Simulation summary

| Formula | Symmetry | Case | Theory | Remark | Result |
|---|---|---|---|---|---|
| monoclinic zirconium(IV) oxide | - | Ir on the Zr site (Ir_Zr), charge +1, spin 1, about C1 symmetry, nucleus: Zr with 7 O at 2.04 to 2.27 Å, 3.21 Å from the atom with the most spin | DD-PBE0 on HSE06 geometries | hardly checked against measurements for such a metal; the ground state is unsure; the isotropic part is numerically unsure by about 3 MHz; the isotropic part lacks core polarization | ⁹¹Zr Fermi contact term A_iso -10.8 MHz |
| (NH2 + H)/AlN(10-10) at full coverage (one NH2 atop each surface Al, one H atop each surface N) | - | band of the antisymmetric Al-N stretch of NH bonded to three Al (one mode per cell) at the reacting site after the step N-H* + HfCl4 → N-HfCl3* + HCl, slab model with a cell area of 0.9 nm² | r²SCAN+rVV10 | the product may have lower forms | average bond length for the stretching mode 1.880 Å |
| bare Co(0001) | - | surface Co atom (bonded to 9 Co, and to Se of the adsorbate; 0.1 Å above the adsorbate-free surface's top heavy atom; one of 3 alike) beside reacted H2Se (split into Se (on Co) and 2 × H (on Co)), coverage 1.19 per nm² | RPBE ΔSCF on r²SCAN+rVV10 geometries | its lab check passed, but had no case like this; its calibration, in a metal, may not carry over; other products may be lower; about the mean of a spin-split line | EB(Co 2p3/2) (EF = 0, calibrated to one experimental line) 778.17 eV |
| Si(111) with a full monolayer of OH groups in on-top sites | - | band of the Si-O stretch of OH bonded to Si (5 modes per cell) at the reacting site before the step O-H* + MoO2Cl2 → O-MoO2Cl* + HCl, slab model with a cell area of 1.2 nm² | rev-vdW-DF2 | not checked against measurements; an idealized termination | surface-normal component of the infrared intensity per cell 190 km/mol |
| Bi segregated at the Σ5 (210)[001] symmetric tilt grain boundary in bcc Mo | - | solute coverage of one atom per 0.89 nm² | RPBE | the same calculation in r2SCAN missed its lab check | E_seg at the most favorable segregation site, relative to a substitutional site in bulk Mo (negative if bound) -1.43 eV |
| vacuum-separated Hf0.5Zr0.5O2 (100) slab containing 8 cation planes and constructed from the tetragonal structure (space group P42/nmc) | - | indices based on a 3.6 × 3.6 × 5.2 Å unit cell, layered Hf/Zr ordering, 1 adsorbed HCl per face, 37 Å² surface cell | one-shot HSE06 on r²SCAN+rVV10 orbitals and geometries | not checked against measurements; the bare film is only metastable; sensitive to the arrangement of H | ionization energy shift with respect to the bare film (referenced to the bulk band edge, average of both faces) 0.93 eV |
| SiGe (F-43m) with 6.25% of the Ge atoms replaced by S (1.5×10²¹ cm⁻³) | - | ordered alloy, neutral dopants in a periodic supercell, undoped r2SCAN lattice parameters, without SOC | TASK on r²SCAN geometries | not checked against measurements; its carriers are neither clearly free nor bound | ΔE_VBM (doped minus undoped, host cores aligned) -0.213 eV; spectral weight retained by the valence band edge 92 %; S contribution to the valence band maximum 2.9 % |
| Ni(CH2CHCH2)2* dissociation to Ni(CH2CHCH2)* and CH2CHCH2* on Ni–Si-terminated NiSi(111) with an adlayer of 7.8 Ni atoms nm⁻² | - | periodic surface cell of 1.16 square nanometres | RPBE//rev-vdW-DF2 | the barrier may be far too high, as the path may not begin at the reactant's lowest pose | ETS − E(gas-phase reactant) -1.74 eV |
| aqueous-phase hydrolysis of the Si-O linkage by H3O⁺ in the Si(CH3)F2-OSiH3 cluster representing a low-κ organosilicate dielectric | - | associative pathway, 3 additional explicit waters, etchant concentration 1 mol/L | r²SCAN-D4/SMD//B3LYP-D4 | this method missed its lab check; in ωB97M-V/SMD it lies below a neighboring minimum, so is no barrier from that side; probably too high, as the hydronium must stay beside the bond | free energy of the Si–O bond-forming transition state TS1 relative to the isolated reactants at 25 °C 82.8 kJ mol⁻¹; ΔG(TS3, Si–O cleavage + H transfer) vs. separated reactants at 25 °C 79.3 kJ mol⁻¹ |
| stibnite diantimony trisulfide | No. 62 | N interstitial (N_i) | HSE06 | - | distance between N and its nearest neighbor S in the +5 charge state 1.61 Å; distance between N and its nearest neighbor S in the +4 charge state 1.64 Å; distance between N and its nearest neighbor S in the +3 charge state 1.69 Å; distance between N and its nearest neighbor S in the -1 charge state 1.68 Å; distance between N and its nearest neighbor Sb in the -3 charge state 2.02 Å |
| bare RuAl(110) | - | ordered monolayer of the thiol C7H8S (R-SH → RS* + ½ H2, R = benzyl), 3.99 molecules per nm², 2 per cell | rev-vdW-DF2 | this kind of calculation missed its lab check; r2SCAN+rVV10's magnetism here may be an artefact; such tilts were far too large | average tail tilt angle from the surface normal 37.5 deg |
| c-diindium trioxide | - | C on the O site next to Sn on the In site (C_O–Sn_In), charge 0, spin 1/2, on the In site with 6 O at a mean 2.18 Å, about C1 symmetry, nucleus: O with 4 In at 2.16 to 2.21 Å, 2.91 Å from the atom with the most spin | HSE06 | - | local p-channel spin population (PAW-sphere projection) 0.034 electrons |
| Nb at the Cu(111)/TiN(111) coincidence interface with Ti-terminated TiN | - | 0.66 nm² of interface per solute atom, surface cell ratio 4:3, relative rotation 30°, residual TiN strain -2.4% / -2.4% | RPBE | the same calculation in r2SCAN missed its lab check; an idealized interface, with no sites tried inside the TiN; the conductor would break within itself first | solute-induced change in the work of separation per solute atom in the Rice-Wang model, solute on the TiN side after fracture (negative = embrittling) 1.00 eV |
| ZrSiO4 (zirconium(IV) silicate) | No. 141 | oxygen divacancy (Va_O–Va_O), charge +1, spin 1/2, about C2v symmetry, nucleus: Zr with 6 O at 2.11 to 2.23 Å, 2.95 Å from the atom with the most spin | HSE06 | hardly checked against measurements for such a metal; much of the isotropic part may be the PAW potential's error; the isotropic part is numerically unsure by about 3 MHz; the orbital term is left out, and may be large; the isotropic part lacks core polarization | ⁹¹Zr principal hyperfine coupling constant of smallest magnitude 23.9 MHz; ⁹¹Zr hyperfine interaction tensor eigenvalue of second-largest magnitude 33.0 MHz; ⁹¹Zr principal hyperfine coupling constant of largest magnitude 40.7 MHz |
| amorphous In-Ga-Zn oxide (In:Ga:Zn = 2:1:3) | - | O atom (neighbours Zn at 1.92 Å (which has 4 O), Ga at 2.07 Å (5 O), Zn at 2.24 Å (5 O), In at 2.30 Å (5 O), In at 2.34 Å (5 O); 2.88 Å from the defect) at an O vacancy (charge +2; the missing O was bonded to 3 In and 1 Zn; nearest metals In at 2.3 Å, In at 2.3 Å, In at 2.4 Å, Zn at 2.8 Å and Zn at 3.3 Å), 1 eV broadening, energy scale calibrated to ZnO's measured peak | r²SCAN with half a core hole | such values missed their lab check; a learned potential made the glass | O K-edge onset energy (σ = 0.25 Mb) 531.41 eV; O K-edge XAS centroid (528–548 eV) 538.71 eV; E_peak (O K-edge XAS, peak 1 of 4) 533.2 eV; O K-edge absorption peak energy (2nd of 4 peaks) 535.0 eV; O K-edge absorption peak energy (3rd of 4 peaks) 539.7 eV; O K-edge NEXAFS peak position (4th of 4) 546.8 eV |
| amorphous In-Ga-Zn-O (In:Ga:Zn = 2:2:1) | - | O atom (of a hydroxyl; neighbours Zn at 2.08 Å (which has 4 O), Zn at 2.08 Å (5 O), In at 2.18 Å (5 O); H at 0.988 Å; 0.99 Å from the defect) at interstitial H (charge +1; as a hydroxyl; nearest metals Zn at 2.5 Å, Zn at 2.6 Å, Ga at 2.7 Å, In at 2.7 Å and In at 2.9 Å), broadening = 1 eV, energy calibrated to expt. ZnO peak | LAK with a full core hole on r²SCAN geometries | not checked against measurements; a learned potential made the glass | O K-edge σ_abs at peak 1 of 3 1.24 Mb; X-ray absorption cross-section σ at the 2nd of 3 O K-edge peaks 1.23 Mb; O K-edge XANES peak cross-section (peak 3 of 3) 0.76 Mb |